Simulation summary

[r2SCAN+rVV10] polar orthorhombic (Pca21) HfO2 with Lu on 3.12% of the cation sites and Ta on 3.12% of the cation sites, stress-free, one quasi-random Hf30LuTaO64 cell: mean Bader charge of Lu = 2.22 e, mean Bader charge of Hf = 2.73 e, mean Bader charge of Ta = 3.04 e, mean Bader charge of O = -1.36 e
[HSE06-D3(BJ)//r2SCAN+rVV10 with a CCSD(T) cluster correction] otherwise hydrogen-covered silicon (110) surface, reaction Si2H6(g) → SiH3* + SiH3* (dissociative adsorption; SiH3 goes to the Ge atom and SiH3 to the Si atom) at two bonded surface atoms (bare Si and bare Ge), slab model with a 1.25 nm² lateral cell (remark: r2SCAN+rVV10 missed its lab check on barriers): activation barrier (from the adsorbed state) = 0.69 eV, transition-state energy (relative to the separated reactants) = 0.22 eV, reverse barrier = 2.64 eV, overall barrier (largest rise from any state to a later one) = 0.69 eV
[r2SCAN+rVV10] bare TiN(100) slab, bis(ethylbenzene)molybdenum adsorbed on a full inhibitor layer of acetylacetone (enol) (bound by Hacac → C5H7O2* + ½ H2; 3.4 per nm²), less one molecule per cell,, 1.78 nm² of surface per supercell (remark: not checked against measurements; its electronic state is in doubt): molecular adsorption energy (negative if bound) = -0.74 eV
[HSE06 ΔSCF on r2SCAN geometries] beta-Ga2O3 (C2/m), N on O's site, charge +1, on the O site with 3 Ga at 1.84 to 1.94 Å, atom: Ga with 3 O at 1.83 to 1.87 Å and 1 N at 1.96 Å, 2.0 Å from the defect (remark: such values missed their lab check, which had only other elements): core-level Ga 2p binding-energy shift (relative to the same site in the perfect crystal) = 0.42 eV, core-level Ga 2p binding-energy shift (relative to the mean over Ga's sites in the perfect crystal) = 0.46 eV
[optB88-vdW//r2SCAN+rVV10] clean W(110), reaction Hf(NMe2)4 → C8H23HfN4* + H* (by C-H scission; Hf(NMe2)4 = tetrakis(dimethylamido)hafnium) at a full inhibitor layer of acetic acid (bound by AcOH → C2H3O2* + ½ H2; 7.4 per nm²), less one molecule per cell,, 1.48 nm² of surface per supercell (remark: not checked against measurements): transition-state energy (relative to the separated reactants) = 1.56 eV, activation barrier (from the adsorbed state) = 2.26 eV, shift of the transition-state energy by the inhibitor (inhibited less uninhibited surface, each at its best site) = 4.48 eV
[DFT (r2SCAN)] HfZrO4 (P21), Na on Hf's site, an ordered alloy (remark: this charge state isn't settled): distance from the Na atom to its nearest neighbour, O (charge +2) = 2.15 Å, displacement of the Na atom from the lattice site (charge +2) = 0.33 Å, distance from the Na atom to its nearest neighbour, O (charge 0) = 2.09 Å, displacement of the Na atom from the lattice site (charge 0) = 0.27 Å
[CCSD(T)//ωB97X-D3(BJ)] ligand-exchange pathway from SiHCl₃ + AlH₃ to SiH₂Cl₂ + AlH₂Cl in the gas phase (remark: not checked against measurements): reaction enthalpy at 298 K = -71.9 kJ/mol
[HSE06 (partly with r2SCAN force constants) + T-matrix and Boltzmann transport] zinc blende carborundum, In_{Si}, -1 charge state, 1 × 10²⁰ defects per cm³, excluding phonon scattering by free carriers (remark: the same calculation in r2SCAN missed its lab check on dopants that give free carriers; from a small supercell, whose images affect the defect strongly): mean phonon-defect scattering rate from the mass change alone (2 THz) = 0.80 ns⁻¹, mean phonon-defect scattering rate from the mass change alone (3 THz) = 6.3 ns⁻¹, mean phonon-defect scattering rate from the mass change alone (4 THz) = 44 ns⁻¹, mean phonon-defect scattering rate from the mass change alone (6 THz) = 330 ns⁻¹, mean phonon-defect scattering rate from the mass change alone (8 THz) = 84 ns⁻¹, mean phonon-defect scattering rate from the mass change alone (12 THz) = 59 ns⁻¹
[ωB97M-V//ωB97X-D3(BJ)] gas-phase dissociative electron attachment e⁻ + MoCp2Cl2 → MoCp2Cl⁻ + Cl (remark: not checked against measurements): thermochemical threshold energy at 0 K = 1.79 eV
[PBE0-D3(BJ)/SMD//B3LYP-D4 with 12 explicit outer waters] reaction [Cu(H₂O)₄]⁺ + C₄H₁₃N₃ ⇌ [Cu(C₄H₁₃N₃)(H₂O)]⁺ + 3 H₂O in water, ligand, in any protonation state: diethylenetriamine (remark: the same calculation in ωB97M-V/SMD missed its lab check; the method's mean absolute error on like measurements is 2.2 log units): log10 of the binding constant at 25 °C = 10.5
[r2SCAN+rVV10] cation-codoped polar orthorhombic HfO₂ containing In (12.5% of cation sites) and Ta (12.5% of cation sites), fully relaxed, one Hf₂₄In₄Ta₄O₆₄ SQS, uniform shift-across (SA) switching path through Pbcm, O passing through the cation planes: mean travel of the anions relative to the cations = 0.695 Å, effective charge of an anion over its travel = -2.04 e
[DFT (r2SCAN)] orthorhombic Pca2_1 ZrO₂ with Al and Sc on 6.25% and 6.25% of the cation sites and compensating V_O on 3.12% of the O sites, zero pressure, one Zr₂₈Al₂Sc₂O₆₂ SQS (remark: not checked against measurements; a more distorted form of the stress-free polar phase is lower): calculated band gap (counting any defect levels) = 4.14 eV